Calculated properties

formula	space group	system	method	remark	substitution energy [eV]
InLiSe2	I41/amd	tellurium at the selenium position (Te(Se)), 1 of 16 replaced	optPBE-vdW	doubtful: it includes the strain energy of another functional's geometry	0.7
P2Pd7SnTe2	I4/mmm	arsenic at the tellurium position (As(Te)), 1 of 4 replaced	PBEsol	-	0.6